Simulation summary

We ran GGA-PBEsol on a (110) film of TiCo2Si (about 8 Å thick, with Rh for the outermost Co) and found that its workfunction is 4.42 eV.

When a Co2ZnGe(110) slab (space group P4/mmm) (d_slab = 4.0 Å) is calculated with optB86b-vdW, the workfunction is 4.78 eV.

When the (0001) surface of Nb5Mo4 (space group P-3m1) (8.3 Å film) is calculated with HSE12, the workfunction is 3.79 eV.

We ran GGA-PBEsol on a Rb2PdSe2(100) slab (space group Immm) (d_slab = 5.7 Å) (remark: doubtful) and found that its workfunction is 3.06 eV.

When a sheet of Hf2VSnSe8 (space group P2/m) (1 layer) is calculated with GAM (remark: not the ground state), the workfunction is 5.59 eV.

When a CaNiSb2(100) slab (space group P4/nmm) (d_slab = 4.3 Å) is calculated with HSE, the workfunction is 4.57 eV.

When a Sr2Pd(001) slab (space group Pnma) (d_slab = 9.6 Å) is calculated with HSE, the workfunction is 2.43 eV.

We ran r²SCAN on a sodium nickel dioxide(100) slab (space group Pmmn) (d_slab = 8.4 Å) and found that its workfunction is 4.19 eV.